DFT-PBEsol gives Rb2PdF2Br2 (#25) an energy of formation of -1.71 eV per atom.
DFT-PBEsol predicts that ordered In0.5Ga0.5Se (#31) has an energy of formation of -0.46 eV per atom.
DFT-r2SCAN predicts that Co4CuAgAl4 (#6) (remark: doubtful) has an energy of formation of -0.04 eV per atom.
DFT (LDA) gives In2Al2GaN4As (Imm2) an energy of formation of -0.66 eV per atom.